{"compound": "GaSiO3", "space_group": "P-31m, No. 162", "system": "conduction electrons", "method": "HSE06 with spin–orbit coupling", "peak τ-scaled power factor σS²/τ at 300 K under the constraint abs(S) ≥ 100 μV K⁻¹ [×10¹⁰ W/(m K² s)]": 2.6, "peak τ-scaled power factor σS²/τ at 600 K under the constraint abs(S) ≥ 100 μV K⁻¹ [×10¹⁰ W/(m K² s)]": 27}
{"compound": "CrMn2GeS6", "space_group": "R3, No. 146", "system": "at 600 K", "method": "r2SCAN meta-GGA", "remark": "metallic, and in good metals electrons carry most of the heat; the lattice part leaves out scattering by electrons, so may be too high", "lattice thermal conductivity [W/(m K)]": 1.8, "isotopically pure lattice thermal conductivity [W/(m K)]": 1.8, "lattice thermal conductivity at a grain size of 100 nm [W/(m K)]": 1.5, "thermal diffusivity α (lattice only) [mm²/s]": 0.79, "constant-volume heat capacity [MJ/(m³ K)]": 2.24, "heat-capacity-weighted anharmonic linewidth (% of frequency)": 4.5}
{"compound": "perovskite VDyO3", "method": "r²SCAN+U", "mean on-site force constant Φ_ii of Dy [N/m]": 226, "mean on-site force constant Φ_ii of V [N/m]": 335, "mean on-site force constant Φ_ii of O [N/m]": 199}
{"compound": "Ta6BaO16", "space_group": "Amm2, No. 38", "method": "r2SCAN meta-GGA", "remark": "has imaginary modes", "phonon ω_min (imaginary modes negative) [1/cm]": -54, "largest phonon frequency in the Brillouin zone [1/cm]": 979, "highest zone-centre LO frequency [1/cm]": 954}